DFT results

Calculations on TcP4 in Pbca with HSE06 yield a calculated band gap of 1.61 eV.